{"formula": "Si₄CSn₂Ge", "sg": "P4̄m2", "xc": "DFT-HSE06", "remark": "doubtful: it includes the strain energy of another functional's geometry", "mixing enthalpy with respect to P4̄m2 Si₄CGe₃ and P4̄m2 Si₄CSn₃ [meV atom⁻¹]": 28.39}